Q: What does r²SCAN give for an isolated Cu impurity in Nb5Si3 (I4/mcm)?
A: The solution energy of Cu is -0.50 eV, the E_sol(Cu) at the solubility limit is -0.47 eV, the volume change per Cu solute atom is 0.0 Å³ and the heat of solution at saturation minus that from the element is 0.03 eV.

Q: What does r²SCAN give for a dilute Cu solute in Co7NiSi16 (Fm-3m)?
A: The solution energy of Cu is -0.10 eV, the E_sol(Cu) at the solubility limit is 0.00 eV and the volume change per Cu solute atom is 2.5 Å³.

Q: What does r²SCAN give for an isolated Cu impurity in Ir3Rh7 (C2/m)?
A: The solution energy of Cu is 0.06 eV, the E_sol(Cu) at the solubility limit is 0.06 eV, the volume change per Cu solute atom is -1.9 Å³ and the heat of solution at saturation minus that from the element is 0.00 eV.

Q: What does r²SCAN give for an isolated Cu impurity in ordered Hf0.25Zr0.75C (Pm-3m)?
A: The solution energy of Cu is 2.24 eV, the E_sol(Cu) at the solubility limit is 2.27 eV, the volume change per Cu solute atom is 10.1 Å³ and the heat of solution at saturation minus that from the element is 0.03 eV.

Q: What does r²SCAN give for an isolated Cu impurity in Ti8C2N (C2/m)?
A: The solution energy of Cu is 1.42 eV, the E_sol(Cu) at the solubility limit is 1.77 eV, the volume change per Cu solute atom is 10.4 Å³ and the heat of solution at saturation minus that from the element is 0.35 eV.

Q: What does r²SCAN give for an isolated Cu impurity in TaHfC2 (R-3m)?
A: The solution energy of Cu is 2.70 eV, the E_sol(Cu) at the solubility limit is 2.70 eV, the volume change per Cu solute atom is 8.6 Å³ and the heat of solution at saturation minus that from the element is 0.00 eV.

Q: What does r²SCAN give for a dilute Cu solute in Fe2CoSn (F-43m)?
A: The solution energy of Cu is -0.27 eV, the E_sol(Cu) at the solubility limit is -0.27 eV, the volume change per Cu solute atom is 1.9 Å³ and the heat of solution at saturation minus that from the element is 0.00 eV.

Task: estimate the r²SCAN result for an isolated Cu impurity in body-centered cubic W.
Answer: solution energy of Cu 1.58 eV, E_sol(Cu) at the solubility limit 1.58 eV, volume change per Cu solute atom -3.0 Å³ and heat of solution at saturation minus that from the element 0.00 eV

Q: What does r²SCAN give for an isolated Cu impurity in ordered Hf0.5Zr0.5C (P4/mmm)?
A: The solution energy of Cu is 2.15 eV, the E_sol(Cu) at the solubility limit is 2.18 eV, the volume change per Cu solute atom is 9.8 Å³ and the heat of solution at saturation minus that from the element is 0.03 eV.

Q: What does r²SCAN give for a dilute Cu solute in Ta4W (I4/m)?
A: The solution energy of Cu is 0.80 eV, the E_sol(Cu) at the solubility limit is 0.80 eV, the volume change per Cu solute atom is -3.6 Å³ and the heat of solution at saturation minus that from the element is 0.00 eV.

Q: What does r²SCAN give for an isolated Cu impurity in Ti6C5 (C2/m)?
A: The solution energy of Cu is 2.57 eV, the E_sol(Cu) at the solubility limit is 2.61 eV, the volume change per Cu solute atom is 9.0 Å³ and the heat of solution at saturation minus that from the element is 0.04 eV.

Q: What does r²SCAN give for a dilute Cu solute in Ta2NiSi2 (C2/m)?
A: The solution energy of Cu is 0.23 eV, the E_sol(Cu) at the solubility limit is 0.41 eV, the volume change per Cu solute atom is 1.4 Å³ and the heat of solution at saturation minus that from the element is 0.19 eV.

Task: estimate the GGA-PBEsol result for a dilute Cu solute in Hf2GaN (P63/mmc).
Answer: solution energy of Cu 0.70 eV, E_sol(Cu) at the solubility limit 0.91 eV, volume change per Cu solute atom -0.5 Å³ and heat of solution at saturation minus that from the element 0.21 eV

Task: estimate the r²SCAN result for an isolated Cu impurity in Ti4ZnN3 (P63/mmc).
Answer: solution energy of Cu 0.53 eV, E_sol(Cu) at the solubility limit 0.89 eV, volume change per Cu solute atom -1.1 Å³ and heat of solution at saturation minus that from the element 0.35 eV

Task: estimate the r²SCAN result for an isolated Cu impurity in InTi3C2 MAX phase.
Answer: solution energy of Cu 0.45 eV, E_sol(Cu) at the solubility limit 0.49 eV, volume change per Cu solute atom -5.4 Å³ and heat of solution at saturation minus that from the element 0.04 eV

Task: estimate the GGA-PBEsol result for an isolated Cu impurity in MoHf5N6 (C2/m).
Answer: solution energy of Cu 0.48 eV, E_sol(Cu) at the solubility limit 0.48 eV, volume change per Cu solute atom -0.9 Å³ and heat of solution at saturation minus that from the element 0.00 eV

Task: estimate the r²SCAN result for an isolated Cu impurity in Zr8N5 (P-4m2).
Answer: solution energy of Cu 1.11 eV, E_sol(Cu) at the solubility limit 1.52 eV, volume change per Cu solute atom 14.6 Å³ and heat of solution at saturation minus that from the element 0.41 eV

Q: What does r²SCAN give for a dilute Cu solute in ScHf3N (Pmn21)?
A: The solution energy of Cu is 1.47 eV, the E_sol(Cu) at the solubility limit is 1.97 eV, the volume change per Cu solute atom is -7.8 Å³ and the heat of solution at saturation minus that from the element is 0.50 eV.

Q: What does r²SCAN give for a dilute Cu solute in GaTi3N2 (P63/mmc)?
A: The solution energy of Cu is 0.52 eV, the E_sol(Cu) at the solubility limit is 0.52 eV, the volume change per Cu solute atom is -0.4 Å³ and the heat of solution at saturation minus that from the element is 0.00 eV.

Task: estimate the r²SCAN result for an isolated Cu impurity in PtNb5 (Cmmm).
Answer: solution energy of Cu 0.04 eV, E_sol(Cu) at the solubility limit 0.07 eV, volume change per Cu solute atom -2.4 Å³ and heat of solution at saturation minus that from the element 0.02 eV

Task: estimate the r²SCAN result for a dilute Cu solute in Hf5ZrN5 (C2/m).
Answer: solution energy of Cu 2.50 eV, E_sol(Cu) at the solubility limit 2.72 eV, volume change per Cu solute atom 12.6 Å³ and heat of solution at saturation minus that from the element 0.21 eV

Q: What does r²SCAN give for an isolated Cu impurity in ReMoTa2 (Fm-3m)?
A: The solution energy of Cu is 0.90 eV, the E_sol(Cu) at the solubility limit is 0.90 eV, the volume change per Cu solute atom is -2.4 Å³ and the heat of solution at saturation minus that from the element is 0.00 eV.

Q: What does r²SCAN give for a dilute Cu solute in Nb2C (Pnma)?
A: The solution energy of Cu is 2.60 eV, the E_sol(Cu) at the solubility limit is 2.60 eV, the volume change per Cu solute atom is -4.0 Å³ and the heat of solution at saturation minus that from the element is 0.00 eV.

Q: What does r²SCAN give for an isolated Cu impurity in Rh5Ru (Cmmm)?
A: The solution energy of Cu is 0.16 eV, the E_sol(Cu) at the solubility limit is 0.16 eV, the volume change per Cu solute atom is -1.3 Å³ and the heat of solution at saturation minus that from the element is 0.00 eV.

Q: What does r²SCAN give for a dilute Cu solute in hcp Hf (P63/mmc)?
A: The solution energy of Cu is 0.70 eV, the E_sol(Cu) at the solubility limit is 1.16 eV, the volume change per Cu solute atom is -10.7 Å³ and the heat of solution at saturation minus that from the element is 0.46 eV.

Task: estimate the r²SCAN result for an isolated Cu impurity in Zr2Hf3N4 (C2/m).
Answer: solution energy of Cu 1.90 eV, E_sol(Cu) at the solubility limit 2.35 eV, volume change per Cu solute atom 12.1 Å³ and heat of solution at saturation minus that from the element 0.45 eV

Task: estimate the r²SCAN result for a dilute Cu solute in Ta5Nb5Mo2 (C2/m).
Answer: solution energy of Cu 0.29 eV, E_sol(Cu) at the solubility limit 0.32 eV, volume change per Cu solute atom -5.6 Å³ and heat of solution at saturation minus that from the element 0.03 eV

Q: What does r²SCAN give for an isolated Cu impurity in Co8MnHf3 (R3m)?
A: The solution energy of Cu is 0.01 eV, the E_sol(Cu) at the solubility limit is 0.10 eV, the volume change per Cu solute atom is -5.5 Å³ and the heat of solution at saturation minus that from the element is 0.09 eV.

Task: estimate the r²SCAN result for an isolated Cu impurity in FeMo4Ta5 (P4/mmm).
Answer: solution energy of Cu 0.48 eV, E_sol(Cu) at the solubility limit 0.48 eV, volume change per Cu solute atom 1.0 Å³ and heat of solution at saturation minus that from the element 0.00 eV

Task: estimate the r²SCAN result for an isolated Cu impurity in Hf4SiC2 (Cmcm).
Answer: solution energy of Cu -0.05 eV, E_sol(Cu) at the solubility limit 0.08 eV, volume change per Cu solute atom -0.2 Å³ and heat of solution at saturation minus that from the element 0.13 eV

Q: What does r²SCAN give for a dilute Cu solute in Co2N (Pnnm)?
A: The solution energy of Cu is 0.52 eV, the E_sol(Cu) at the solubility limit is 0.52 eV, the volume change per Cu solute atom is 1.6 Å³ and the heat of solution at saturation minus that from the element is 0.00 eV.

Q: What does r²SCAN give for an isolated Cu impurity in D03-ordered CoFe3?
A: The solution energy of Cu is 0.50 eV, the E_sol(Cu) at the solubility limit is 0.50 eV, the volume change per Cu solute atom is 0.7 Å³ and the heat of solution at saturation minus that from the element is 0.00 eV.